Calculated properties

formula & system & method & remark & shortest edge of the pseudocubic cell [Å] & middle edge of the pseudocubic cell [Å] & longest edge of the pseudocubic cell [Å] \\
\hline
antipolar orthorhombic (Pbca) ZrO2 with Sc on 6.25% of the cation sites, compensating vacancies on 1.56% of the O sites and uncompensated vacancies on 1.56% of the O sites & stress-free, one quasi-random Zr30Sc2O62 cell & PBEsol & not checked against measurements & 5.020 & 5.073 & 5.234 \\
antipolar orthorhombic (Pbca) ZrO$_2$ doped with 6.25 cat.% Sc, charge-compensated by oxygen vacancies on 1.56% of the O sites & clamped to the polar phase's (001) plane at -1% biaxial strain, in its own lowest orientation, one quasi-random Zr30Sc2O63 cell & LDA & not checked against measurements & 4.965 & 5.068 & 5.149 \\